Simulation summary

MoBr4 on Si-precovered Mo(110) (10.7 Si/nm²), in-plane cell area 1.12 nm² | rev-vdW-DF2 | net Bader charge on the adsorbate: -0.86 e | work function change on adsorption: 0.30 eV | highest harmonic wavenumber of the adsorbate: 244 cm-1
α-cristobalite SiO2(101) with a single-silanol surface concentration of 4.9 × 10¹⁴ cm⁻², reaction O-AlMeCl* + NH2 → O-AlCl(CH2)* + NH3 (hydrogen abstraction by a radical; following O-H* + AlMe2Cl → O-AlMeCl* + CH4; the grafted Al is bonded to one O and one OH of the surface), in-plane supercell area of 1.63 nm² | HSE06-D3(BJ)//r2SCAN+rVV10 (remark: not checked against measurements) | reaction energy (from the separated reactants to the separated products): -0.34 eV | reaction energy (from the separated reactants to the adsorbed products, before desorption): -0.44 eV | desorption energy of the gaseous product: 0.10 eV
monoclinic HfO2 (space group P21/c), F on O's site next to Sn on Hf's site, charge 0, spin 1/2, on the O site with 3 Hf at a mean 2.08 Å, about C1 symmetry, nucleus: Hf with 7 O at 2.01 to 2.29 Å, 3.84 Å from the atom with the most spin | PBEsol on HSE06 geometries (remark: this charge is never the stable one; the isotropic part lacks core polarization) | isotropic ¹⁷⁷Hf hyperfine coupling a: 8.63 MHz | axial ¹⁷⁷Hf hyperfine coupling b (A∥ = a + 2b): 0.59 MHz
1L MgCl2 sliding on 1L ZrS2 in parallel orientation from AbC-AbC to AbC-BcA stacking, stacking listed bottom to top, anions in uppercase, layers strained to a common in-plane lattice constant | DFT (LDA) (remark: not checked against measurements) | peak interlayer shear stress (out of AbC AbC stacking): 329 MPa
(100)-oriented Si slab with a 2×1 reconstruction and every dimer atom singly terminated by F, one impact of a neutral 75 eV Ar atom, straight down the normal, aimed 1.31 Å off the Si atom sitting 2.5 Å below the top and 0.63 Å off the Si atom sitting 3.9 Å below the top, slab at 0 K, at the point of strongest force on the projectile | r2SCAN+rVV10 on r2SCAN geometries (remark: not checked against measurements; one trajectory, not a mean) | potential energy (relative to the slab at rest and the projectile far away): 32.75 eV
a-Si3N4 surface at coverages of 4.3 nm⁻² for NH2 and 4.3 nm⁻² for NH, etch step (*N)2SiF2 + HF(g) + NH3(g) → (*N)SiF3 + *NH + NH3(g) (HF breaking the Si-N back bond, with NH3 as the proton's relay; once the site has reacted with 1 HF), fourfold-coordinated Si, initially 1.59/1.60 Å from its F neighbors and 1.71/1.73 Å from its N neighbors, 1.71 Å bond dissociates, 1.16 nm² simulation cell | r2SCAN+rVV10 (remark: its edge-sharing tetrahedra may be unusually reactive; one patch of a glass that a learned potential made; one site of one small amorphous model; the surface is metastable, as it has a lower form) | zero-point correction to the reaction energy (from the separated reactants to the separated products): 0.12 eV
Si3N4 on polar Al0.25Ga0.75N surfaces, N atom (bonded to 2 H at 1.03 to 1.04 Å, 1 Si at 1.79 Å and 1 Ga at 1.99 Å; bonded to the added H; 1.2 Å into the amorphous Si3N4 from the interface at the metal face (0001) of Al0.25Ga0.75N) at interstitial H (charge +1; 1.8 Å into the amorphous Si3N4 from the interface at the metal face (0001) of Al0.25Ga0.75N) in a stack | PBEsol ΔSCF on HSE06 geometries (remark: atoms' shifts narrowly missed their lab check; one small model of the interface; includes a wider rearrangement of the stack; a bond of the stack has broken; includes this model's interface dipole; not converged with the cell's size) | core-level N 1s binding-energy shift (relative to the mean line inside the Al0.25Ga0.75N without the defect): 1.53 eV | initial-state part of the N 1s shift (relative to the mean line inside the Al0.25Ga0.75N without the defect): 0.62 eV
HfZrO4 (space group Pc), La on Hf's site, polar orthorhombic phase, Hf and Zr in alternate (001) planes, charge +1, spin 1, about C1 symmetry, nucleus: Zr with 7 O at 2.03 to 2.28 Å, 8.3 Å from the atom with the most spin | PBEsol on HSE06 geometries (remark: a lower, rearranged state exists; the defect's images may have set the spin's place; the isotropic part lacks core polarization) | axial ⁹¹Zr hyperfine coupling b (A∥ = a + 2b): -2.95 MHz
Si-terminated C49-TiSi2(021) surface with one Si atom 0.3 Å below it replaced by Pd, lattice parameters a < c < b | rev-vdW-DF2 (remark: the real surface would probably be partly covered by its own adatoms) | height of Pd above the clean surface's top atoms: -0.31 Å | displacement of Pd from the lattice site: 0.42 Å | distance from Pd to the nearest Si: 2.55 Å | distance from Pd to the nearest Ti: 2.64 Å | Bader charge of Pd: -0.62 e | largest displacement of a host atom: 0.25 Å
bare Ir(111), O atom (bonded to C and Ti) of intact adsorbed Ti(OiPr)4, coverage 0.63 per nm² | r2SCAN ΔSCF on r2SCAN+rVV10 geometries (remark: its lab check passed, but had no case like this; a charge-transfer final state, so the main line may lie higher) | core-level O 1s binding energy (from the Fermi level, calibrated to one measured line): 531.36 eV
gallium antimonide (space group F-43m), S_Sb at the Ga core of the 90° Shockley partial dislocation, Burgers vector 1/6⟨112⟩, line along ⟨110⟩, glide plane (111), core structure: glide set, with the double-period reconstruction, one defect per 17.3 Å of line | HSE06 on r2SCAN geometries (remark: not checked against measurements; an electronic state is unsure) | most stable charge state (at the core, Fermi level at mid-gap): 1 e | most stable charge state (in the bulk, Fermi level at mid-gap): 1 e
an O vacancy near the interface of Al2O3 on In-terminated InAs(001), 4.5 Å into the amorphous Al2O3 from interface 2, the lower cation-terminated (001) face of InAs against Al2O3, at a site bonded to 3 Al | TASK (remark: one site in one model; shallow levels aren't counted; includes a wider rearrangement of the stack; a nearby site is lower; a lower state of another sort isn't counted; a lower structure may be missing) | stable charge across the gap of InAs: 2 e
SiH2Cl2* → SiHCl2* + H* (MnP-type RhSi(011), b < a < c, Si-terminated, precovered with 12.6 Si nm⁻²), in-plane cell area 1.58 nm² | rev-vdW-DF2 (remark: this method missed its lab check on clean surfaces' barriers; the search may have missed a lower arrangement of the layer; it binds differently on the clean surface) | energy of the transition state less that on the clean surface, both relative to the gas: 0.51 eV
ruthenium(IV) oxide (space group P4_2/mnm), F_i diffusion, along the fastest direction [001], p(F2) = 1 bar, assuming a dilute solution and no compound formation | RPBE + harmonic transition-state theory on rescaled r2SCAN geometries and vibrations (remark: not checked against measurements; run without spin, though r2SCAN would give the crystal moments; one saddle of the network is mostly a move of host atoms, with an assumed prefactor; an unconverged hop may be higher; a lower path may have been missed) | log10 of the permeability in atoms/(m s) (100 °C): -14.9 | log10 of the permeability in atoms/(m s) (400 °C): -0.3 | log10 of the permeability in atoms/(m s) (800 °C): 6.5
wurtzite AlN (space group P63mc), Cr on Al's site, neutral, 3 unpaired electrons | DFT-HSE06 (remark: from a small supercell, whose images affect the defect strongly; the force constants are rough) | stretching force constant between Cr and N (the 2 nearest N): 9.3 eV/Å² | stretching force constant between Cr and N (the 3rd nearest N): 8.7 eV/Å² | stretching force constant between Cr and N (the 4th nearest N): 6.1 eV/Å²
antipolar orthorhombic (Pbca) HfO2 doped with 6.25 cat.% La, charge-compensated by oxygen vacancies on 1.56% of the O sites, lattice-matched to the polar phase's (001) plane under 0% biaxial strain, own minimum-energy orientation, cation disorder from a single Hf30La2O63 SQS | DFT-PBEsol (remark: not checked against measurements) | energy relative to the polar Pca21 film: -7.8 meV per formula unit
non-crystalline In–Ga–Zn oxide with [In]:[Ga]:[Zn] = 3:1:1, Zn atom (neighbours O at 1.94, 2.00, 2.15 and 2.17 Å; H at 1.68 Å; nearest metal In at 2.88 Å; 1.45 Å from the defect) at an O vacancy holding one H (charge +1; as H on metal; the missing O was bonded to 2 In and 2 Zn; nearest metals Zn at 1.5 Å, In at 2.2 Å, In at 2.3 Å, Zn at 2.3 Å and Zn at 3.4 Å) | HSE06 ΔSCF on r2SCAN geometries (remark: not checked against measurements; a learned potential made the glass; without the cell's charged background, about 0.2 eV higher per unit of positive charge) | core-level Zn 2p binding-energy shift (relative to its element's mean in the defect-free film): 0.00 eV
adsorbate-free Co(0001), surface Co atom (bonded to 9 Co, and to C of the adsorbate; 0.1 Å above the adsorbate-free surface's top heavy atom; one of 3 alike) beside reacted CF2 (split into CF (on Co) and F (on Co)), at a coverage of 1.19/nm² | RPBE ΔSCF on r2SCAN+rVV10 geometries (remark: its lab check passed, but had no case like this; other products may be lower; about the mean of a spin-split line) | core-level Co 2p3/2 binding-energy shift (relative to the substrate's own line): -0.03 eV
interstitially incorporated Ni in amorphous ZnSnO3, q = +3, E_F = E_g/2 above the VBM, average of the lowest-energy sites of all cells | DD-PBE0 on r2SCAN geometries (remark: not checked against measurements; a learned potential made the glass; charge or spin leaves the guest in some cells) | solution energy (against a free Ni atom): -5.18 eV
Ti2N (space group P42/mnm), B trapped at a vacancy of Ti, B next to 1 N, including the vacancy's formation, B taken from B2H6 with release of H2, removed Ti referred to the pure element | PBEsol on rescaled r2SCAN geometries (remark: not checked against measurements) | solution energy (without zero-point energy): 4.26 eV | solution energy (with zero-point energy from r2SCAN): 3.92 eV
N at the coincidence interface of Rh(111) with N-terminated WC-type TaN(0001), area per solute 1.00 nm², supercell with 16:13 surface cells, rotation angle 13.9°, in-plane strains in TaN of 1.5% and 1.5% | DFT-PBEsol (remark: the same calculation in r2SCAN missed its lab check; an idealized interface, with no sites tried inside the TaN; the fracture surfaces are metastable) | Rice-Wang change in the work of separation per solute atom (negative if embrittling) (solute on the Rh fracture surface): -1.78 eV
gallium zinc oxide (amorphous, 1 Ga per 5 Zn), O atom (neighbours Ga at 1.87 Å (which has 4 O), Zn at 2.00 Å (4 O), Zn at 2.06 Å (3 O), Zn at 2.08 Å (4 O)), sample 1, generated by quenching, no defect introduced, smeared by 1 eV, energy axis anchored to the peak position measured for ZnO | LAK with a full core hole on r2SCAN geometries (remark: not checked against measurements; a learned potential made the glass) | peak cross-section of the O K-edge absorption (1st of 2 peaks): 1.12 Mb | peak cross-section of the O K-edge absorption (2nd of 2 peaks): 1.13 Mb
substitutional H on an O site in amorphous indium scandium oxide (In/Sc = 5/1), total charge +1, H lying 2.51 Å from the closest O and forming bonds of 2.02, 2.18 and 2.27 Å to In | DFT-r2SCAN (remark: a learned potential made the glass; this method's wavenumbers just missed their lab check) | highest harmonic wavenumber of H: 1165 cm-1 | Bader charge of H: -0.53 e
bare Rh(111), surface Rh atom (bonded to 9 Rh, and to N of the adsorbate; 0.1 Å above the adsorbate-free surface's top heavy atom; one of 3 alike) beside the adsorbed product of the step NMe2* → NMe* + CH3* (earlier: NMe2 is adsorbed alone), coverage 1.01 per nm² | PBEsol ΔSCF on r2SCAN+rVV10 geometries (remark: its lab check passed, but had no case like this; the product may have lower forms) | core-level Rh 3d5/2 binding energy (from the Fermi level, calibrated to one measured line): 307.17 eV | core-level Rh 3d5/2 binding-energy shift (relative to the substrate's own line): -0.05 eV